## IrSn₃ (100) surface (Cmce, No. 64)
DFT (r2SCAN) results
surface energy σ: 0.68 J m-2